Simulation summary

crystal; symmetry; system; functional; remark; formation energy [eV per atom]; lab value
Li₃Bi; P6₃/mmc; -; PBE+D3(BJ); -; -0.57; Li3Bi (Fm-3m): formation enthalpy = -55.5 kcal/mol (298 K)
In4GaP2Sb3; Cm; -; DFT-LDA; -; -0.11; -
MgZnO2; Pmc21; -; SevenNet-l3i5 (machine-learned potential); -; -2.04; -
NbSSe; R3m; -; rev-vdW-DF2; -; -1.05; -
PbSiAs₂; R3m; free-standing 2D crystal, 1-layer; DFT-LDA; doubtful: it includes the strain energy of another functional's geometry; 0.16; -
NaLiPNbS₆; R3; -; GGA-PBE; -; -0.65; -
InB₅N₆; P31m; -; PET-MAD-S 1.6 (machine-learned potential); -; -0.86; -
GaSn; P63/mmc; -; GGA-PBE; -; 0.06; -
Mo₂WSn₆; C222; -; GGA-PBE; doubtful: it includes the strain energy of another functional's geometry; 0.32; -
HfNbAlC; P3̄m1; -; GGA-PBE; -; -0.64; -
Mo₃InSe₃; P6₃/m; -; PW91; doubtful: it includes the strain energy of another functional's geometry; -0.43; -
KSbSe₂; P2/c; -; r²SCAN; doubtful: it includes the strain energy of another functional's geometry; -0.81; -
Pd₃RuPt₂Si₃; Amm2; -; GGA-PBE; doubtful: it includes the strain energy of another functional's geometry; -0.60; -
CoNi₂PdSi₈; Pmm2; -; GGA-PBEsol; -; -0.46; -
SnHf₂SiO₈; Imm2; -; GGA-PBE; -; -2.65; -
AlCu; Pmmn; -; GGA-PBE; -; -0.16; AlCu (C2/m): formation enthalpy = -9.8 kcal/mol (298 K)
ordered Sc₀.₇₅Al₀.₂₅N; P2₁/m; -; GGA-PBEsol; -; -1.85; -
YAgTe₂; P4̄2₁m; -; GGA-PBEsol; -; -0.91; -
InAlO₃; Cm; -; GGA-PBEsol; -; -2.26; -
MoP; P-6m2; -; PW91; doubtful: it includes the strain energy of another functional's geometry; -0.68; -
TaNbW2O8; Cmm2; -; LAK; doubtful: it includes the strain energy of another functional's geometry; -2.47; -
Ni6CuAu5; Pmm2; -; GGA-PBE; doubtful: it includes the strain energy of another functional's geometry; 0.23; -
Pt₃S₃TeSe₂; -; free-standing 2D crystal; LDA+SOC; doubtful: it includes the strain energy of another functional's geometry; -0.32; -
WMoSeTe₃; Pm; free-standing 2D crystal, 1-layer; rev-vdW-DF2; -; -0.18; -
ZnCd₄S₄Se; Cm; -; r²SCAN; -; -0.81; -
Li4Mg2Ag8ZnCd; P2/m; -; r²SCAN; doubtful: it includes the strain energy of another functional's geometry; -0.17; -
TlGaSe₂; I4/mcm; -; GGA-PBE; -; -0.56; -
1T-HfSe2; P-3m1; -; PET-OMAD-S+D3(BJ) (machine-learned potential); -; -1.30; -
Si2N2O; Cmc21; -; MACE-MPA-0+D3(BJ) (machine-learned potential); -; -1.81; formation enthalpy = -887.5 kJ/mol (sinoite, 298.15 K)
Cr4FeRu3N2; I4/mmm; -; r2SCAN+rVV10; doubtful: it includes the strain energy of another functional's geometry; 0.10; -
Fe₄NiPd₃B₈; Cm; -; GGA-PBE; -; -0.21; -
W₂MoSi₆; C222; -; GGA-PBE; doubtful: it includes the strain energy of another functional's geometry; -0.33; -